Simulation summary

Crystal, Symmetry, Case, Method, Remark, Result
RuTiSi (001), Pnma, 14.5 Å film, DFT-PBE, -, average distance from each atom to its closest neighbor 2.463 angstrom; separation of the film's two opposite outermost atomic planes 13.01 angstrom; shortest interatomic distance 2.329 angstrom
baddeleyite-type TiO₂ (001), -, 4.9 Å film, DFT-PBEsol, -, average distance from each atom to its closest neighbor 1.815 angstrom; separation of the film's two opposite outermost atomic planes 4.187 angstrom; shortest interatomic distance 1.789 angstrom
L10 PtZn, P4/mmm, "(110) surface, 6.1 Å film", DFT-PBE, -, average distance from each atom to its closest neighbor 2.654 angstrom; separation of the film's two opposite outermost atomic planes 4.284 angstrom; shortest interatomic distance 2.607 angstrom
AlGaInN₃ (100), P2₁, 14.7 Å film, DFT-PBEsol, -, average distance from each atom to its closest neighbor 1.930 angstrom; separation of the film's two opposite outermost atomic planes 13.02 angstrom; shortest interatomic distance 1.840 angstrom
Hg₂Na (101̄0), P6/mmm, 4.5 Å film, DFT-PBE, -, average distance from each atom to its closest neighbor 3.170 angstrom; separation of the film's two opposite outermost atomic planes 3.096 angstrom; shortest interatomic distance 3.096 angstrom
MgSb2, P21/m, "(010) surface, 6.1 Å film", DFT-PBEsol, -, average distance from each atom to its closest neighbor 2.874 angstrom; separation of the film's two opposite outermost atomic planes 4.432 angstrom; shortest interatomic distance 2.828 angstrom
ordered Nb₀.₅Ta₀.₅O₂, Cm, "2D sheet, 1 layer", PBE+D3(BJ), -, average distance from each atom to its closest neighbor 2.026 angstrom; z_max − z_min of the atomic positions 2.381 angstrom; cell parameter a 2.940 angstrom; b-axis lattice constant 5.176 angstrom
AlSe, C2/m, "2D sheet, 2 layers", r2SCAN+D3(BJ), -, average distance from each atom to its closest neighbor 2.448 angstrom; z_max − z_min of the atomic positions 8.837 angstrom; average spacing between neighboring layers 5.667 angstrom
CrSi2-type Sn₂Hf (0001), -, 7.6 Å film, DFT-PBEsol, -, average distance from each atom to its closest neighbor 2.974 angstrom; separation of the film's two opposite outermost atomic planes 5.300 angstrom; shortest interatomic distance 2.863 angstrom
HfZrO4, Cmmm, "(010) surface, 10.4 Å film", DFT-PBE, -, average distance from each atom to its closest neighbor 2.037 angstrom; separation of the film's two opposite outermost atomic planes 9.529 angstrom; shortest interatomic distance 1.987 angstrom
MnLiAs (100), P4/nmm, 7.6 Å film, DFT-PBEsol, not the ground state, average distance from each atom to its closest neighbor 2.396 angstrom; separation of the film's two opposite outermost atomic planes 6.287 angstrom; shortest interatomic distance 2.308 angstrom
InGa2Bi3, I-4m2, "(100) surface, 4.6 Å film", DFT-PBE, -, average distance from each atom to its closest neighbor 2.790 angstrom; separation of the film's two opposite outermost atomic planes 3.188 angstrom; shortest interatomic distance 2.753 angstrom
PbBr₂, P6₃mc, "2D sheet, 2 layers", rVV10, -, average distance from each atom to its closest neighbor 3.082 angstrom; z_max − z_min of the atomic positions 9.702 angstrom; average spacing between neighboring layers 6.264 angstrom
AlAuMn₂ (110), Pmmm, 6.7 Å film, DFT-PBEsol, -, average distance from each atom to its closest neighbor 2.641 angstrom; separation of the film's two opposite outermost atomic planes 4.642 angstrom; shortest interatomic distance 2.580 angstrom
cubic Ti₂C (001), -, 6.4 Å film, DFT-PBEsol, -, average distance from each atom to its closest neighbor 2.066 angstrom; separation of the film's two opposite outermost atomic planes 4.385 angstrom; shortest interatomic distance 2.047 angstrom
D019 Mg₀.₇₅Cd₀.₂₅ (0001), -, 10.2 Å film, DFT-PBE, -, average distance from each atom to its closest neighbor 3.138 angstrom; separation of the film's two opposite outermost atomic planes 7.927 angstrom; shortest interatomic distance 3.131 angstrom
monoclinic WZnO₄ (010), -, 11.4 Å film, DFT-r2SCAN, -, average distance from each atom to its closest neighbor 1.865 angstrom; separation of the film's two opposite outermost atomic planes 10.07 angstrom; shortest interatomic distance 1.791 angstrom
cubic CdTe (110), -, 9.4 Å film, DFT-PBE, -, average distance from each atom to its closest neighbor 2.816 angstrom; separation of the film's two opposite outermost atomic planes 7.503 angstrom; shortest interatomic distance 2.810 angstrom
ordered Ga₀.₅Al₀.₅Sb (100), P4̄m2, 6.5 Å film, DFT-PBEsol, -, average distance from each atom to its closest neighbor 2.658 angstrom; separation of the film's two opposite outermost atomic planes 4.886 angstrom; shortest interatomic distance 2.642 angstrom
Mo₃TiC₂N₂ (112̄0), P3̄m1, 7.1 Å film, DFT (LDA), -, average distance from each atom to its closest neighbor 2.054 angstrom; separation of the film's two opposite outermost atomic planes 5.480 angstrom; shortest interatomic distance 1.984 angstrom
NiFe₂O₃, -, "thin film exposing the (001) face, about 13 Å thick, with Co for the outermost Fe", DFT-PBE, -, average distance from each atom to its closest neighbor 2.079 angstrom; z_max − z_min of the atomic positions 11.02 angstrom; substituent–host nearest-neighbor distance in the film 2.110 angstrom
PtNi3, P4/mmm, "(110) surface, 7.4 Å film", DFT-PBEsol, -, average distance from each atom to its closest neighbor 2.415 angstrom; separation of the film's two opposite outermost atomic planes 5.679 angstrom; shortest interatomic distance 2.343 angstrom
BiSb (112̄0), R3m, 8.9 Å film, DFT-PBEsol, -, average distance from each atom to its closest neighbor 2.974 angstrom; separation of the film's two opposite outermost atomic planes 7.060 angstrom; shortest interatomic distance 2.969 angstrom
ordered In₀.₅Ga₀.₅As (100), Pmn2₁, 4.1 Å film, DFT-r2SCAN, -, average distance from each atom to its closest neighbor 2.447 angstrom; separation of the film's two opposite outermost atomic planes 2.725 angstrom; shortest interatomic distance 2.394 angstrom
W₂NbS₆, Cm, "2D sheet, 2 layers", PBE+D3(BJ), -, average distance from each atom to its closest neighbor 2.415 angstrom; z_max − z_min of the atomic positions 9.042 angstrom; average spacing between neighboring layers 5.914 angstrom
RhGe, Pnma, "(001) surface, 6.5 Å film", DFT-PBE, -, average distance from each atom to its closest neighbor 2.461 angstrom; separation of the film's two opposite outermost atomic planes 5.448 angstrom; shortest interatomic distance 2.456 angstrom
alpha-cristobalite GeO₂ (001), -, 9.0 Å film, DFT-PBEsol, -, average distance from each atom to its closest neighbor 1.741 angstrom; separation of the film's two opposite outermost atomic planes 8.376 angstrom; shortest interatomic distance 1.654 angstrom
GaIn₂P₃ (100), Imm2, 4.0 Å film, DFT (LDA), -, average distance from each atom to its closest neighbor 2.344 angstrom; separation of the film's two opposite outermost atomic planes 2.498 angstrom; shortest interatomic distance 2.268 angstrom
BiSI, Pnma, "(010) surface, 6.2 Å film", DFT-PBE, -, average distance from each atom to its closest neighbor 2.727 angstrom; separation of the film's two opposite outermost atomic planes 4.119 angstrom; shortest interatomic distance 2.414 angstrom
Mo₂Nb (010), Fmmm, 4.5 Å film, DFT-PBEsol, -, average distance from each atom to its closest neighbor 2.576 angstrom; separation of the film's two opposite outermost atomic planes 2.336 angstrom; shortest interatomic distance 2.508 angstrom
SnInAg (112̄0), P3m1, 6.9 Å film, DFT-r2SCAN, -, average distance from each atom to its closest neighbor 2.810 angstrom; separation of the film's two opposite outermost atomic planes 5.119 angstrom; shortest interatomic distance 2.774 angstrom
delta-WN, P-6m2, "(11-20) surface, 8.6 Å film", DFT-PBE, -, average distance from each atom to its closest neighbor 2.137 angstrom; separation of the film's two opposite outermost atomic planes 7.038 angstrom; shortest interatomic distance 2.096 angstrom